First-principles data

Formula; Space group; Case; Method; Remark; Result
Y2Pd4CuGa3; P-4m2; neutral antisite Ga on the Cu sublattice, 40-atom cell; PBEsol; -; density of states within about 0.4 eV of the Fermi energy 0.534 states/eV per atom
YAu2In; -; (110) thin film, about 7 Å thick, with Cu for the outermost Au; r2SCAN; -; work function 3.71 eV
Ag3CuIn; Pnma; -; r2SCAN+D3(BJ)-ATM; -; density of states within about 0.4 eV of the Fermi energy 0.259 states/eV per atom
PdAu4Ag4; I4/mmm; (001) surface, 4.0 Å film; PET-MAD-S 1.6 (machine-learned potential); -; E_surf 1.16 J/m2
Rb2HOBr; P21/m; (010) surface, 6.6 Å film; HSE06; -; ionisation energy 5.38 eV
LaNi2Al3; P6/mmm; -; LDA; -; density of states within about 0.4 eV of the Fermi energy 0.640 states/eV per atom
CsCl-type NpAs; Pm-3m; (110) surface, 7.3 Å film; PBEsol; -; work function 3.75 eV
Pd2Al; Pnma; (100) surface, 10.8 Å film; r2SCAN; -; E_surf 1.74 J/m2
Pt2PdB; Cmcm; (100) surface, 5.1 Å film; HSE06; -; work function 5.09 eV
BaCa; P4/nmm; (100) surface, 11.7 Å film; HSE06; doubtful: it includes the strain energy of another functional's geometry; E_surf 0.39 J/m2
SrAgBiSe3; P21/m; (010) surface, 10.4 Å film; PBEsol; -; calculated energy gap 1.42 eV
InBPSb; P3m1; -; HSE06; -; bulk elastic modulus 78 GPa